rev-vdW-DF2//r²SCAN+rVV10 gives the removal of one surface atom as AlF3(g) on AlN(0001) with three F for every four top Al atoms, after adsorption of 2.0 HF per nm² (periodic surface cell, 1.00 nm² in area) (remark: not checked against measurements; a rebuilt layer, which a real surface needn't reach; an upper bound; the polar slab has an unscreened field) an energy required for removal at the least strongly held site found, any ligands being taken from the surface of 4.75 eV.
RPBE//r²SCAN+rVV10 predicts that the removal of one surface atom as SrF2(g) on initially bare tetragonal SrTiO3(001), TiO2-ended, after adsorbing 14.9 HF per nm² (1.21 nm² cell) (remark: not checked against measurements; a rebuilt layer, which a real surface needn't reach; an upper bound) has an energy required for removal at the least strongly held site found, any ligands being taken from the surface of 3.61 eV.
RPBE//r²SCAN+rVV10 predicts that the removal of one surface atom as RuF2(g) on F-adsorbed Ru(10-10) (θ = 26.2 F/nm², initially adsorbate-free surface) (periodic surface cell, 0.92 nm² in area) (remark: not checked against measurements; a rebuilt layer, which a real surface needn't reach; an upper bound; its electronic state is in doubt) has an energy required for removal at the least strongly held site found, any ligands being taken from the surface of 2.78 eV.
RPBE//r²SCAN+rVV10 gives the removal of one surface atom as Nb(g) on Br-adsorbed Nb(110) (θ = 4.3 Br/nm², initially adsorbate-free surface) (periodic surface cell, 0.92 nm² in area) (remark: not checked against measurements; an upper bound) an energy required for removal at the least strongly held site found, any ligands being taken from the surface of 7.45 eV.
r²SCAN+rVV10 gives the removal of one surface atom as RhO2(g) on O-adsorbed Rh(111) (θ = 8.0 O/nm², initially adsorbate-free surface) (periodic surface cell, 0.75 nm² in area) (remark: not checked against measurements; an upper bound; r2SCAN+rVV10's magnetism here may be an artefact) an energy required for removal at the least strongly held site found, any ligands being taken from the surface of 6.74 eV.
RPBE//r²SCAN+rVV10 gives the removal of one surface atom as InH3(g) on InP(110) + 10.9 H/nm² (adsorbed on the bare surface) (periodic surface cell, 1.47 nm² in area) (remark: not checked against measurements; a rebuilt layer, which a real surface needn't reach; an upper bound) an energy required for removal at the least strongly held site found, any ligands being taken from the surface of 1.82 eV.
HSE06//r²SCAN+rVV10 predicts that the removal of one surface atom as SiF4(g) on initially bare α-quartz SiO2(0001), closed by siloxane bridges, after replacing 3.5 O per nm² by 2 F each (1.44 nm² cell) (remark: not checked against measurements; a rebuilt layer, which a real surface needn't reach; an upper bound) has an energy required for removal at the least strongly held site found, any ligands being taken from the surface of 4.01 eV.
r²SCAN+rVV10 predicts that the removal of one surface atom as SiBr(g) on 4H-SiC(11-20) dosed from the pristine state to 3.7 adsorbed HBr per nm² (periodic surface cell, 1.07 nm² in area) (remark: not checked against measurements; an upper bound) has an energy required for removal at the least strongly held site found, any ligands being taken from the surface of 7.87 eV.
rev-vdW-DF2//r²SCAN+rVV10 predicts that the removal of one surface atom as Si(g) on Si0.5Ge0.5(100) p(2×2) buckled-dimer surface with 1.6 O atoms nm⁻² adsorbed on the initially clean surface (periodic surface cell, 1.23 nm² in area) (remark: not checked against measurements; a rebuilt layer, which a real surface needn't reach; an upper bound; one random arrangement of the alloy) has an energy required for removal at the least strongly held site found, any ligands being taken from the surface of 5.91 eV.
HSE06//r²SCAN+rVV10 predicts that the removal of one surface atom as Ge(g) on Ge(100)-(2×1):H (one H per dimer atom) with 12.5 O per nm² adsorbed (periodic surface cell, 1.28 nm² in area) (remark: not checked against measurements; a rebuilt layer, which a real surface needn't reach; an upper bound) has an energy required for removal at the least strongly held site found, any ligands being taken from the surface of 5.91 eV.
RPBE//r²SCAN+rVV10 gives the removal of one surface atom as NH3(g) on GaN(10-10) with one NH2 on each top Ga and one H on each top N, after adsorption of 1.0 HF per nm² (periodic surface cell, 0.99 nm² in area) (remark: not checked against measurements; an upper bound) an energy required for removal at the least strongly held site found, any ligands being taken from the surface of -0.04 eV.
rev-vdW-DF2//r²SCAN+rVV10 predicts that the removal of one surface atom as CF(g) on initially bare diamond(100), with symmetric dimers (2×1), after adsorbing 1.0 HF per nm² (periodic surface cell, 1.01 nm² in area) (remark: not checked against measurements; an upper bound; its electronic state is in doubt; r2SCAN+rVV10's magnetism here may be an artefact) has an energy required for removal at the least strongly held site found, any ligands being taken from the surface of 8.59 eV.
RPBE//r²SCAN+rVV10 gives the removal of one surface atom as AlF3(g) on initially bare α-Al2O3(1-102), after replacing 1.6 O per nm² by 2 F each (1.22 nm² cell) (remark: not checked against measurements; a rebuilt layer, which a real surface needn't reach; an upper bound) an energy required for removal at the least strongly held site found, any ligands being taken from the surface of 5.12 eV.
r²SCAN+rVV10 predicts that the removal of one surface atom as MoF6(g) on single-layer MoS2 after substitution of 8.6 S/nm² by F (periodic surface cell, 1.40 nm² in area) (remark: not checked against measurements; a rebuilt layer, which a real surface needn't reach; an upper bound) has an energy required for removal at the least strongly held site found, any ligands being taken from the surface of 10.84 eV.
rev-vdW-DF2//r²SCAN+rVV10 gives the removal of one surface atom as Mo(g) on S-adsorbed Mo(211) (θ = 12.4 S/nm², initially adsorbate-free surface) (periodic surface cell, 0.97 nm² in area) (remark: not checked against measurements; a rebuilt layer, which a real surface needn't reach; an upper bound; r2SCAN+rVV10's magnetism here may be an artefact) an energy required for removal at the least strongly held site found, any ligands being taken from the surface of 6.98 eV.
rev-vdW-DF2//r²SCAN+rVV10 gives the removal of one surface atom as H2O(g) on initially bare a-HfO2 with 5.0 HBr adsorbed per nm² (periodic surface cell, 1.20 nm² in area) (remark: not checked against measurements; a rebuilt layer, which a real surface needn't reach; an upper bound; one patch of a glass that a learned potential made) an energy required for removal at the least strongly held site found, any ligands being taken from the surface of 1.36 eV.
RPBE//r²SCAN+rVV10 gives the removal of one surface atom as AsCl3(g) on initially bare In0.5Ga0.5As(110), after adsorbing 4.1 Cl per nm² (1.46 nm² cell) (remark: not checked against measurements; a rebuilt layer, which a real surface needn't reach; an upper bound; the alloy is an ordered stand-in) an energy required for removal at the least strongly held site found, any ligands being taken from the surface of 1.77 eV.
RPBE//r²SCAN+rVV10 predicts that the removal of one surface atom as IrBr3(g) on Br-adsorbed Ir(100) (θ = 10.2 Br/nm², initially adsorbate-free surface) (periodic surface cell, 1.18 nm² in area) (remark: not checked against measurements; an upper bound) has an energy required for removal at the least strongly held site found, any ligands being taken from the surface of 0.23 eV.
rev-vdW-DF2//r²SCAN+rVV10 predicts that the removal of one surface atom as SiO(g) on O-covered CoSi2(111), Si-Co-Si trilayer terminated (16.4 O per nm², starting from the bare surface) (periodic surface cell, 1.10 nm² in area) (remark: not checked against measurements; a rebuilt layer, which a real surface needn't reach; an upper bound; r2SCAN+rVV10's magnetism here may be an artefact; the slab may be too thin) has an energy required for removal at the least strongly held site found, any ligands being taken from the surface of 4.60 eV.
RPBE//r²SCAN+rVV10 predicts that the removal of one surface atom as ZrCl4(g) on ZrN(100) + 4.8 Cl/nm² (adsorbed on the bare surface) (periodic surface cell, 0.84 nm² in area) (remark: not checked against measurements; an upper bound) has an energy required for removal at the least strongly held site found, any ligands being taken from the surface of 4.15 eV.
RPBE//r²SCAN+rVV10 gives the removal of one surface atom as InCl3(g) on initially clean a-InGaZnO4 after O → 2 Cl exchange at 7.7 O sites per nm² (periodic surface cell, 1.16 nm² in area) (remark: not checked against measurements; a rebuilt layer, which a real surface needn't reach; an upper bound; one patch of a glass that a learned potential made) an energy required for removal at the least strongly held site found, any ligands being taken from the surface of 0.61 eV.
r²SCAN+rVV10 gives the removal of one surface atom as CuBr(g) on HBr-covered Cu2O(111) (2.4 HBr/nm², initially bare) (periodic surface cell, 1.24 nm² in area) (remark: not checked against measurements; a rebuilt layer, which a real surface needn't reach; an upper bound; its electronic state is in doubt) an energy required for removal at the least strongly held site found, any ligands being taken from the surface of 3.24 eV.